Q: What does PBE+D3 give for a neutral Se vacancy in Cd3SeTe2 (P3m1) (24-atom cell, from the pure elements) (remark: doubtful: it includes the strain energy of another functional's geometry)?
A: The formation energy is 2.89 eV.

Task: estimate the PBEsol result for neutral V_O (next to 1 Mo) in tetragonal ordered Mo0.5W0.5O3 (P4mm) (32-atom host supercell, chemical potentials taken from the elemental phases) (remark: doubtful: it includes the strain energy of another functional's geometry).
Answer: formation energy 3.00 eV

Task: estimate the PBE result for neutral V_O (site 7 of 8) in triclinic ordered Hf0.75Zr0.25O2 (P1) (24-atom host supercell, chemical potentials taken from the elemental phases).
Answer: formation energy 6.22 eV

Task: estimate the PBEsol result for neutral V_Ge (site 2 of 4) in triclinic ordered WGe0.8Si1.2 (P1) (30-atom host supercell, chemical potentials taken from the elemental phases).
Answer: formation energy 1.93 eV

Q: What does PBEsol give for a neutral Zn vacancy in Mg2CdZn3O6 (R3) (24-atom cell, from the pure elements)?
A: The formation energy is 5.63 eV.

Q: What does SevenNet-0 (machine-learned potential) give for neutral V_Mo (next to 6 Se) in trigonal ordered MoS0.5Se1.5 (P3m1) (24-atom host supercell, chemical potentials taken from the elemental phases) (remark: doubtful: it includes the strain energy of another functional's geometry)?
A: The formation energy is 3.49 eV.

Q: What does PET-OMat-S (machine-learned potential) give for neutral Al_i in rhombohedral AlGaO3 (R-3) (40-atom host supercell, chemical potentials taken from the elemental phases)?
A: The formation energy is 4.05 eV.

Q: What does LDA give for neutral V_C in trigonal Nb2CN (P-3m1) ((0001) biaxial strain ε = +2%, 36-atom cell, relative to the pure elements) (remark: doubtful: it includes the strain energy of another functional's geometry)?
A: The formation energy is 1.23 eV.